Relaxed structures from a DFT study of interstitial O near the interface of SiO2 on the polar faces of Al0.25Ga0.75N

They can include metastable forms and reference structures, such as a clean host or a free molecule. Learned potentials proposed many of the starting structures, and made any amorphous part.

A periodic cell (Al20Ga59H6N75O74Si33, charge +2), relaxed in r2SCAN:
267
Lattice="11.4786 0 0 -0.4415 11.4701 0 0.8757 -0.6175 24.9292" pbc="T T T"
N 2.294 8.827 0.444
N 8.496 7.167 0.481
N 4.618 11.06 0.576
N 9.406 4.146 0.69
N 6.244 4.887 0.75
N 3.295 5.705 0.733
N 0.161 6.433 0.713
N 5.422 7.926 0.687
N 1.888 0.406 0.844
N 10.759 9.557 0.84
N 7.78 10.316 0.834
N 10.376 1.121 0.927
N 7.228 1.894 0.864
N 4.135 2.683 0.946
N 1.037 3.384 0.851
Ga 10.295 7.704 1.225
Ga 4.093 9.293 1.208
Ga 6.791 0.074 1.342
Ga 3.745 0.838 1.312
Ga 11.158 4.687 1.343
Ga 8.037 5.4 1.253
Ga 1.919 7.022 1.272
Ga 7.222 8.505 1.299
Al 1.055 10.058 1.281
Al 0.599 1.644 1.448
Ga 9.018 2.381 1.403
Ga 2.788 3.962 1.432
Al 5.022 6.169 1.38
Al 9.484 10.843 1.426
Ga 5.913 3.16 1.494
N 8.043 5.442 3.248
N 10.28 7.716 3.213
N 4.112 9.222 3.219
N 1.107 9.98 3.2
N 6.778 0.081 3.3
N 3.73 0.848 3.286
N 0.633 1.636 3.319
N 11.177 4.683 3.293
N 5.014 6.212 3.283
N 1.978 7.008 3.262
N 7.167 8.477 3.256
N 9.448 10.788 3.307
N 8.981 2.397 3.354
N 5.915 3.198 3.41
N 2.815 3.989 3.367
Ga 1.956 0.321 3.879
Ga 10.333 1.113 3.926
Ga 4.129 2.646 3.946
Ga 1.039 3.426 3.948
Ga 9.399 4.202 3.925
Al 6.326 4.969 3.921
Al 3.269 5.743 3.91
Ga 0.171 6.477 3.872
Ga 8.523 7.216 3.89
Al 5.43 7.983 3.863
Al 2.389 8.756 3.881
Ga 10.79 9.494 3.858
Ga 7.667 10.265 3.911
Ga 4.578 11.012 3.916
Ga 7.215 1.864 3.965
N 1.945 0.339 5.828
N 6.333 4.968 5.823
N 3.241 5.754 5.818
N 5.423 8.024 5.783
N 2.411 8.739 5.815
N 10.783 9.512 5.814
N 10.328 1.109 5.869
N 7.199 1.835 5.907
N 4.124 2.646 5.89
N 1.004 3.441 5.885
N 9.45 4.21 5.88
N 0.193 6.452 5.855
N 8.533 7.242 5.853
N 7.632 10.305 5.878
N 4.605 11.006 5.888
Al 1.937 6.983 6.422
Ga 9.439 10.776 6.448
Al 6.771 0.083 6.484
Ga 3.709 0.839 6.482
Ga 0.626 1.621 6.477
Ga 8.986 2.393 6.459
Ga 5.905 3.183 6.492
Ga 2.793 3.957 6.457
Al 11.193 4.698 6.453
Ga 8.085 5.458 6.515
Ga 5.019 6.245 6.504
Ga 10.313 7.741 6.456
Ga 7.182 8.501 6.495
Al 4.149 9.253 6.454
Ga 1.065 10.03 6.457
N 11.194 4.671 8.346
N 1.939 6.961 8.332
N 6.773 0.104 8.387
N 3.684 0.886 8.441
N 0.661 1.578 8.425
N 8.987 2.381 8.386
N 2.823 3.918 8.4
N 10.289 7.775 8.416
N 4.191 9.23 8.373
N 1.078 10.095 8.43
N 9.453 10.768 8.392
N 5.875 3.222 8.454
N 8.044 5.441 8.476
N 5.072 6.242 8.507
N 7.146 8.477 8.47
Ga 0.137 6.464 8.944
Ga 2.394 8.761 8.925
Ga 10.326 1.1 8.987
Ga 7.216 1.905 9.035
Al 4.128 2.67 8.956
Ga 1.048 3.389 9.037
Ga 9.43 4.164 9.021
Ga 3.286 5.684 9.038
Ga 7.674 10.28 9.006
Ga 4.569 11.041 9.034
Al 1.972 0.369 9.06
Al 6.326 4.945 9.145
Ga 8.531 7.234 9.101
Ga 10.797 9.539 9.084
Al 5.431 8.003 9.158
N 4.09 2.731 10.8
N 10.313 1.122 10.893
N 9.45 4.102 10.936
N 0.159 6.502 10.878
N 2.375 8.692 10.862
N 7.711 10.289 10.922
N 2.005 0.398 11.012
N 7.261 1.915 10.991
N 0.999 3.32 10.987
N 3.21 5.723 11.029
N 4.544 11.026 11.023
N 6.321 4.925 11.117
N 8.548 7.238 11.051
N 10.844 9.587 11.098
Al 1.889 6.963 11.202
N 5.357 8.076 11.158
Ga 6.798 0.107 11.525
Ga 3.817 1.002 11.549
Ga 11.21 4.68 11.529
Al 0.567 1.549 11.575
Al 9.025 2.368 11.58
Ga 5.821 3.073 11.611
Ga 1.205 10.062 11.599
Ga 9.441 10.837 11.57
Ga 2.759 3.9 11.663
Ga 8.154 5.404 11.673
Ga 10.337 7.745 11.734
Ga 7.224 8.54 11.687
Al 3.958 9.342 11.666
Ga 4.974 6.217 11.824
O 5.043 1.928 13.054
O 2.686 9.774 13.103
O 11.745 0.998 13.202
H 2.767 3.793 13.193
O 6.982 -0.079 13.292
O 9.328 2.151 13.269
O 11.386 5.137 13.269
H 10.498 7.867 13.267
O 8.702 5.191 13.382
O 7.602 8.909 13.439
O 4.943 6.026 13.647
O 9.136 11.049 13.71
Si 10.326 1.108 13.977
Si 7.564 10.404 14.025
Si 10.092 5.217 14.213
O 3.17 7.659 14.589
Si 5.181 2.209 14.678
Si 3.017 9.263 14.664
O 6.343 3.37 14.778
O 4.473 9.928 14.85
Si 4.084 6.354 14.977
O 10.067 6.565 15.148
O 3.713 2.659 15.194
O 10.187 4.016 15.274
O 3.003 5.182 15.323
O 10.623 1.461 15.521
O 6.996 10.459 15.544
O 5.577 0.921 15.576
O 1.157 3.214 15.803
O 7.712 5.631 15.841
O 1.946 9.622 15.814
Si 5.429 10.82 15.808
Si 2.703 3.698 15.914
Si 7.068 4.116 16.044
Si 11.06 2.942 16.082
O 4.986 6.664 16.328
Si 8.914 6.7 16.27
O 8.678 8.311 16.504
O 10.954 9.742 16.595
O 8.093 3.073 16.725
O 5.858 4.341 17.102
Si 0.995 9.503 17.141
Si 9.526 9.443 17.325
O 5.006 10.332 17.293
O 3.027 3.713 17.489
O 10.556 3.038 17.63
Si 5.524 5.829 17.649
O 8.673 10.801 17.603
O 9.409 6.191 17.725
O 1.063 8.06 17.907
Si 8.983 3.001 18.087
O 1.473 10.655 18.199
O 6.861 6.337 18.46
Si 3.035 4.714 18.744
O 1.704 5.617 18.738
O 4.322 5.7 18.716
O 9.945 8.973 18.824
O 4.502 1.606 18.888
O 8.704 1.626 18.868
Si 8.361 5.82 18.912
Si 5.107 10.575 18.871
Si 8.526 0.04 18.953
O 8.499 4.207 19.071
O 6.976 -0.303 19.188
Si 1.284 7.101 19.213
O 4.4 0.25 19.297
Si 1.815 -0.349 19.765
O 4.586 9.333 19.76
O 2.139 1.227 20.021
O 3.131 3.708 20.009
O 2.511 7.715 20.062
Si 3.462 2.15 20.157
O 11.485 6.869 20.194
Si 10.053 9.871 20.185
O 11.349 10.817 20.249
O 8.82 6.556 20.268
O 8.81 10.887 20.256
Si 3.3 8.958 20.71
O 2.325 10.244 20.731
Si 10.13 7.136 21.029
O 10.037 8.73 21.31
O 4.381 1.992 21.46
O 5.799 -0.232 22.047
O 3.65 8.572 22.247
O 10.077 6.447 22.527
Si 5.242 1.188 22.551
O 6.128 8.634 23.16
O 6.454 1.942 23.334
O 5.342 4.141 23.253
O 11.485 4.268 23.283
O 1.525 7.31 23.26
O 10.19 1.905 23.389
O 8.794 4.11 23.384
O 2.753 4.685 23.355
O 7.392 6.235 23.396
O 8.196 -0.574 23.549
O 1.544 0.871 23.485
O 4.698 6.571 23.54
Ga 6.007 10.377 23.51
O 8.72 8.314 23.561
Si 2.688 8.361 23.555
O 2.033 9.863 23.63
O 10.335 10.336 23.615
O 4.119 0.678 23.674
Ga 7.037 3.739 23.727
Ga 1.191 5.562 23.682
Si 8.954 6.726 23.664
Si 10.217 3.451 23.798
Si 6.152 7.229 23.838
Ga 11.28 0.58 23.867
Si 4.202 5.053 23.865
Si 2.723 -0.057 24.01
Si 8.859 9.843 23.986
H 11.579 9.027 24.747
H 8.079 1.249 24.767
H 1.943 2.763 24.754
H 5.089 2.109 24.861

A periodic cell (Al20Ga59H6N75O74Si33), relaxed in r2SCAN:
267
Lattice="11.4786 0 0 -0.4415 11.4701 0 0.8757 -0.6175 24.9292" pbc="T T T"
N 8.478 7.164 0.497
N 2.278 8.821 0.466
N 4.6 11.049 0.606
N 9.385 4.143 0.69
N 6.223 4.878 0.75
N 3.272 5.699 0.739
N 0.14 6.431 0.722
N 5.403 7.915 0.701
N 7.764 10.314 0.847
N 1.866 0.413 0.875
N 10.354 1.12 0.935
N 7.207 1.889 0.871
N 1.016 3.382 0.857
N 10.739 9.557 0.851
N 4.122 2.684 0.966
Ga 10.277 7.704 1.241
Ga 4.077 9.283 1.232
Ga 3.727 0.84 1.328
Ga 11.135 4.685 1.349
Ga 8.013 5.393 1.258
Ga 1.901 7.015 1.284
Ga 7.202 8.503 1.314
Al 1.036 10.063 1.292
Ga 6.774 0.073 1.362
Ga 8.995 2.38 1.412
Ga 2.769 3.957 1.442
Al 5.002 6.156 1.386
Al 9.466 10.844 1.442
Al 0.574 1.647 1.466
Ga 5.897 3.158 1.509
N 8.025 5.444 3.247
N 10.265 7.718 3.22
N 4.096 9.219 3.232
N 1.092 9.981 3.207
N 6.764 0.082 3.31
N 3.716 0.849 3.298
N 0.615 1.639 3.329
N 11.16 4.683 3.294
N 4.997 6.21 3.287
N 1.962 7.008 3.268
N 7.149 8.479 3.263
N 9.433 10.79 3.315
N 8.963 2.399 3.355
N 5.901 3.2 3.421
N 2.797 3.99 3.373
Ga 1.939 0.325 3.887
Ga 10.314 1.119 3.937
Ga 9.382 4.205 3.93
Al 6.311 4.971 3.928
Al 3.253 5.742 3.917
Ga 0.153 6.476 3.881
Ga 8.505 7.217 3.897
Al 5.415 7.981 3.873
Al 2.372 8.757 3.89
Ga 10.773 9.499 3.868
Ga 7.652 10.268 3.922
Ga 4.564 11.015 3.927
Ga 7.201 1.868 3.976
Ga 4.113 2.648 3.956
Ga 1.021 3.43 3.957
N 1.936 0.34 5.832
N 6.323 4.973 5.824
N 3.23 5.755 5.818
N 5.41 8.026 5.785
N 2.402 8.74 5.816
N 10.774 9.515 5.815
N 10.317 1.113 5.871
N 7.189 1.838 5.911
N 4.112 2.648 5.895
N 0.992 3.444 5.887
N 9.44 4.214 5.877
N 0.184 6.451 5.855
N 8.52 7.246 5.85
N 7.62 10.309 5.878
N 4.596 11.007 5.893
Al 1.927 6.984 6.425
Al 6.764 0.086 6.49
Ga 3.698 0.84 6.488
Ga 0.615 1.623 6.479
Ga 8.98 2.399 6.462
Ga 5.896 3.186 6.495
Ga 2.78 3.959 6.465
Al 11.181 4.697 6.459
Ga 8.08 5.463 6.52
Ga 5.009 6.247 6.509
Ga 10.302 7.746 6.456
Ga 7.172 8.507 6.499
Al 4.139 9.255 6.46
Ga 1.055 10.031 6.462
Ga 9.429 10.781 6.453
N 11.188 4.671 8.344
N 1.938 6.966 8.324
N 6.765 0.109 8.385
N 3.679 0.888 8.445
N 0.657 1.581 8.422
N 8.983 2.389 8.381
N 5.871 3.229 8.448
N 2.817 3.922 8.402
N 10.282 7.779 8.4
N 4.181 9.234 8.375
N 1.074 10.097 8.428
N 9.443 10.772 8.389
N 8.043 5.447 8.473
N 5.065 6.249 8.505
N 7.135 8.488 8.463
Ga 0.124 6.474 8.934
Ga 2.385 8.761 8.93
Ga 10.316 1.106 8.976
Ga 7.214 1.91 9.027
Al 4.124 2.679 8.951
Ga 1.038 3.395 9.043
Ga 9.424 4.169 9.028
Ga 3.277 5.69 9.041
Ga 7.664 10.287 9.009
Ga 4.569 11.044 9.037
Al 1.963 0.372 9.053
Al 6.328 4.953 9.133
Ga 8.521 7.251 9.095
Ga 10.784 9.542 9.076
Al 5.428 8.012 9.157
N 4.101 2.73 10.792
N 0.159 6.508 10.848
N 10.316 1.125 10.879
N 9.447 4.108 10.946
N 2.37 8.69 10.871
N 7.704 10.3 10.928
N 2.001 0.395 11.004
N 7.27 1.917 10.973
N 1.005 3.317 10.991
N 3.211 5.728 11.031
N 8.545 7.262 11.028
N 4.548 11.025 11.029
N 6.334 4.934 11.089
N 5.354 8.084 11.15
N 10.838 9.587 11.074
Al 1.877 6.956 11.208
Ga 6.808 0.122 11.542
Ga 3.815 1 11.503
Ga 11.217 4.693 11.512
Ga 9.447 10.839 11.535
Al 0.561 1.546 11.568
Al 9.032 2.366 11.561
Ga 5.842 3.087 11.583
Ga 8.175 5.429 11.645
Ga 1.186 10.058 11.578
Ga 2.762 3.895 11.663
Ga 10.335 7.748 11.737
Ga 7.231 8.547 11.69
Al 3.955 9.339 11.672
Ga 4.995 6.217 11.794
O 5.145 1.978 13.036
O 2.702 9.769 13.123
O 11.723 0.956 13.183
O 9.295 2.091 13.249
H 2.821 3.773 13.179
O 11.464 5.26 13.222
O 6.986 -0.065 13.31
O 8.755 5.416 13.348
H 10.536 7.887 13.251
O 7.548 8.909 13.46
O 5.065 5.999 13.615
O 9.125 11.021 13.78
Si 10.309 1.078 13.975
Si 10.148 5.321 14.142
Si 7.538 10.4 14.057
Si 5.307 2.274 14.643
O 3.384 7.713 14.55
Si 3.075 9.286 14.68
O 6.519 3.382 14.754
Si 4.214 6.363 14.934
O 4.445 10.082 14.906
O 10.184 3.978 15.026
O 3.846 2.764 15.131
O 3.05 5.265 15.224
O 10.191 6.547 15.227
O 10.67 1.506 15.498
O 1.228 3.259 15.452
O 5.672 1.027 15.595
O 6.967 10.467 15.582
Si 2.741 3.764 15.74
Si 11.157 3.034 15.868
O 7.815 5.597 15.881
O 1.999 9.489 15.87
Si 5.43 10.925 15.876
Si 7.215 4.07 16.059
O 5.098 6.58 16.313
Si 8.988 6.694 16.279
O 8.679 8.302 16.443
O 11.023 9.585 16.612
O 8.271 3.059 16.759
O 5.969 4.24 17.094
Si 1.045 9.331 17.187
O 2.885 3.745 17.329
Si 9.551 9.4 17.276
O 10.817 3.375 17.422
O 4.945 10.523 17.357
O 8.813 10.833 17.482
Si 5.582 5.718 17.634
O 9.45 6.261 17.77
O 1.112 7.873 17.936
Si 9.316 3.114 18.013
O 1.477 10.474 18.279
O 6.887 6.226 18.495
O 4.335 5.572 18.645
O 9.479 1.692 18.745
Si 3.075 4.546 18.696
Si 8.793 0.249 18.773
O 7.203 0.665 18.78
O 9.849 8.907 18.795
Si 8.414 5.8 18.928
Si 4.748 10.867 18.913
O 4.358 0.783 19.044
O 1.762 5.451 18.979
O 8.708 4.201 19.062
Si 1.31 6.969 19.295
O 6.656 -0.431 19.607
O 3.36 3.36 19.742
O 4.231 9.554 19.711
Si 1.669 -0.435 19.801
O 2.072 1.111 20.047
Si 3.556 1.792 20.053
O 2.488 7.653 20.15
Si 9.907 9.837 20.13
O 8.677 10.872 20.114
O 11.46 6.834 20.231
O 11.162 10.836 20.157
O 8.798 6.521 20.313
Si 3.148 8.982 20.769
O 2.048 10.161 20.883
Si 10.105 7.126 21.054
O 9.95 8.727 21.286
O 4.396 1.858 21.425
O 5.672 -0.336 22.149
O 3.615 8.589 22.275
Si 5.229 1.136 22.587
O 10.069 6.459 22.559
O 6.128 8.61 23.175
O 6.458 1.893 23.337
O 5.307 4.115 23.271
O 11.453 4.277 23.288
O 1.496 7.325 23.289
O 10.18 1.903 23.385
O 8.758 4.085 23.386
O 2.726 4.7 23.354
O 7.381 6.229 23.411
O 1.516 0.865 23.5
O 8.177 -0.584 23.561
O 4.679 6.564 23.551
O 8.71 8.314 23.579
Si 2.669 8.366 23.589
Ga 5.992 10.344 23.556
O 10.316 10.332 23.616
O 4.076 0.742 23.736
Ga 7 3.677 23.727
Ga 1.164 5.569 23.695
Si 8.935 6.728 23.688
O 2.023 9.87 23.69
Si 10.189 3.448 23.8
Ga 11.256 0.575 23.883
Si 4.181 5.044 23.867
Si 6.134 7.21 23.853
Si 2.704 -0.04 24.042
Si 8.843 9.843 24.002
H 8.044 1.242 24.774
H 1.924 2.755 24.76
H 11.558 9.028 24.758
H 5.069 2.106 24.88

A periodic cell (Al20Ga59H6N75O74Si33, charge -1, net moment 1 μB), relaxed in r2SCAN:
267
Lattice="11.4786 0 0 -0.4415 11.4701 0 0.8757 -0.6175 24.9292" pbc="T T T"
N 2.384 8.929 0.432
N 8.619 7.242 0.628
N 4.697 11.161 0.584
N 5.504 8.03 0.709
N 1.967 0.507 0.845
N 7.324 1.995 0.842
N 9.572 4.215 0.841
N 3.394 5.803 0.792
N 0.268 6.523 0.755
N 7.856 10.398 0.848
N 10.435 1.202 0.941
N 4.246 2.785 0.897
N 1.153 3.468 0.885
N 10.848 9.649 0.851
N 6.393 5.076 1.099
Ga 4.179 9.39 1.206
Ga 6.883 0.16 1.324
Ga 3.825 0.941 1.299
Ga 2.008 7.131 1.292
Ga 10.389 7.795 1.27
Ga 7.333 8.575 1.292
Al 1.142 10.152 1.279
Al 0.663 1.729 1.45
Ga 6.008 3.253 1.441
Ga 11.308 4.783 1.425
Ga 8.234 5.508 1.353
Al 9.554 10.923 1.429
Ga 9.108 2.461 1.468
Ga 2.899 4.045 1.46
Al 5.075 6.342 1.456
N 4.182 9.303 3.231
N 1.183 10.059 3.204
N 6.85 0.165 3.291
N 3.8 0.935 3.277
N 0.699 1.711 3.325
N 8.136 5.512 3.345
N 5.075 6.307 3.346
N 2.054 7.089 3.289
N 10.367 7.793 3.258
N 7.238 8.554 3.281
N 9.523 10.859 3.316
N 9.053 2.465 3.402
N 5.988 3.275 3.387
N 2.896 4.062 3.39
N 11.273 4.761 3.36
Ga 2.025 0.4 3.883
Al 6.399 5.042 3.942
Al 3.331 5.819 3.946
Ga 0.247 6.559 3.922
Ga 8.597 7.306 3.93
Al 5.507 8.078 3.897
Al 2.46 8.836 3.9
Ga 10.862 9.573 3.88
Ga 7.734 10.341 3.916
Ga 4.649 11.096 3.911
Ga 10.403 1.177 3.954
Ga 7.279 1.94 3.978
Ga 4.209 2.721 3.956
Ga 1.119 3.489 3.983
Ga 9.489 4.267 3.98
N 2.001 0.396 5.833
N 6.387 5.021 5.842
N 3.29 5.808 5.846
N 5.479 8.086 5.808
N 2.465 8.795 5.832
N 10.842 9.567 5.834
N 10.387 1.162 5.893
N 7.251 1.893 5.918
N 4.181 2.703 5.899
N 1.061 3.491 5.913
N 9.514 4.261 5.924
N 0.251 6.504 5.894
N 8.592 7.303 5.889
N 7.686 10.367 5.885
N 4.66 11.064 5.887
Al 6.824 0.138 6.494
Ga 3.761 0.891 6.491
Ga 0.682 1.671 6.506
Ga 9.043 2.444 6.486
Ga 5.959 3.237 6.512
Ga 2.844 4.007 6.486
Al 11.252 4.746 6.498
Ga 8.145 5.512 6.543
Ga 5.073 6.299 6.521
Al 1.986 7.036 6.454
Ga 10.373 7.797 6.495
Ga 7.24 8.562 6.518
Al 4.201 9.311 6.467
Ga 1.118 10.089 6.478
Ga 9.494 10.827 6.468
N 6.807 0.14 8.393
N 3.718 0.92 8.446
N 0.702 1.614 8.45
N 9.023 2.417 8.408
N 2.852 3.951 8.421
N 11.233 4.704 8.386
N 1.973 6.993 8.352
N 10.337 7.803 8.445
N 4.227 9.266 8.378
N 1.116 10.135 8.445
N 9.491 10.795 8.406
N 5.911 3.259 8.464
N 8.087 5.472 8.498
N 5.108 6.276 8.516
N 7.183 8.511 8.484
Ga 2.427 8.793 8.933
Ga 10.358 1.13 8.996
Ga 7.249 1.938 9.044
Al 4.16 2.707 8.961
Ga 0.168 6.494 9.003
Ga 7.707 10.313 9.017
Ga 4.602 11.076 9.043
Al 2.007 0.404 9.086
Ga 1.071 3.426 9.091
Ga 9.466 4.196 9.068
Ga 3.319 5.718 9.055
Ga 8.569 7.269 9.127
Ga 10.83 9.568 9.113
Al 6.367 4.98 9.155
Al 5.465 8.035 9.163
N 4.113 2.746 10.791
N 10.331 1.128 10.894
N 0.194 6.503 10.94
N 2.397 8.703 10.855
N 7.727 10.3 10.931
N 2.026 0.412 11.036
N 7.27 1.923 10.998
N 1.007 3.33 11.043
N 9.463 4.114 10.985
N 3.232 5.735 11.034
N 4.556 11.033 11.023
N 6.347 4.94 11.11
N 8.579 7.251 11.062
N 10.866 9.585 11.115
Al 1.92 6.976 11.23
N 5.369 8.078 11.156
Ga 6.818 0.114 11.531
Ga 3.84 1.022 11.564
Al 0.571 1.545 11.605
Al 9.041 2.366 11.577
Ga 5.837 3.091 11.593
Ga 11.216 4.696 11.631
Ga 1.217 10.064 11.618
Ga 9.464 10.836 11.565
Ga 2.781 3.906 11.674
Ga 8.184 5.423 11.702
Ga 7.247 8.535 11.675
Al 3.977 9.344 11.654
Ga 5 6.207 11.823
Ga 10.357 7.75 11.809
O 4.999 1.883 13.022
O 2.623 9.733 13.1
O 11.691 0.911 13.201
H 2.841 3.786 13.188
O 6.926 -0.118 13.297
O 9.262 2.03 13.254
H 10.508 7.868 13.334
O 11.3 5.187 13.373
O 8.634 5.317 13.433
O 7.514 8.854 13.446
O 4.958 5.885 13.627
O 9.075 10.957 13.727
Si 10.264 1.004 13.977
Si 7.484 10.342 14.033
Si 9.981 5.188 14.312
O 3.161 7.517 14.439
Si 2.923 9.102 14.621
Si 5.088 2.114 14.655
O 6.292 3.201 14.833
Si 4.055 6.217 14.927
O 4.368 9.767 14.86
O 3.611 2.568 15.138
O 10.01 3.797 15.136
O 2.916 5.089 15.223
O 5.419 0.793 15.505
O 10.555 1.321 15.527
O 9.989 6.312 15.493
O 6.867 10.37 15.536
O 1.028 3.139 15.602
O 1.768 9.314 15.724
Si 2.564 3.616 15.796
Si 5.295 10.713 15.793
O 7.602 5.374 15.92
Si 10.955 2.846 16.005
Si 6.979 3.89 16.155
O 4.897 6.478 16.314
O 10.742 9.319 16.514
Si 8.763 6.362 16.58
O 8.43 7.978 16.665
O 8.002 2.857 16.854
Si 0.792 9.094 17.031
O 5.715 4.124 17.151
Si 9.334 9.13 17.34
O 4.799 10.336 17.27
O 2.766 3.624 17.379
O 10.544 3.004 17.563
O 8.504 10.509 17.572
Si 5.424 5.648 17.666
O 0.977 7.65 17.779
O 9.099 5.822 18.038
Si 9.013 2.826 18.146
O 1.2 10.25 18.094
O 6.708 6.167 18.485
Si 2.962 4.454 18.732
O 4.167 5.516 18.672
O 4.358 0.814 18.839
O 8.966 1.349 18.795
O 9.841 8.752 18.835
Si 4.828 10.932 18.768
Si 8.376 -0.13 18.864
O 6.782 -0.074 19.006
O 1.662 5.358 19.049
Si 1.29 6.928 19.226
O 8.506 3.837 19.278
Si 7.993 5.437 19.39
O 1.836 1.016 19.469
Si 1.015 10.916 19.561
O 4.338 9.727 19.739
Si 3.302 1.628 19.777
O 3.292 3.247 19.77
O 2.556 7.726 19.86
Si 9.8 9.711 20.147
O 10.985 10.805 20.087
O 8.44 10.564 20.197
O 11.539 6.912 20.271
O 8.87 6.382 20.442
O 6.811 4.989 20.647
Si 3.144 9.04 20.597
O 1.953 10.15 20.639
Si 10.152 7.072 21.092
O 3.687 1.248 21.285
O 9.937 8.672 21.344
Ga 6.343 3.891 21.882
O 6.115 2.112 21.994
O 5.638 -0.417 22.106
O 3.582 8.598 22.108
Si 4.967 1.021 22.213
O 10.306 6.502 22.621
O 6.168 8.673 23.168
O 1.574 7.412 23.32
O 11.767 4.204 23.405
O 2.895 4.785 23.387
O 7.453 6.269 23.426
O 1.526 0.956 23.546
O 10.142 2.11 23.515
O 5.498 4.099 23.502
O 4.816 6.606 23.54
Si 2.753 8.466 23.508
Ga 6.06 10.407 23.522
O 7.822 10.858 23.526
O 2.167 9.993 23.606
O 10.366 10.42 23.608
O 4.156 0.875 23.681
Ga 1.312 5.652 23.713
Si 9.082 6.46 23.735
O 8.852 8.207 23.729
O 9.152 4.676 23.804
Si 6.273 7.276 23.844
Ga 11.233 0.693 23.883
Si 4.34 5.11 23.934
Si 2.769 0.079 24.012
Si 10.384 3.644 23.968
Si 8.93 9.781 23.972
H 8.27 1.385 24.748
H 5.111 2.247 24.809
H 2.022 2.882 24.788
H 11.65 9.088 24.757
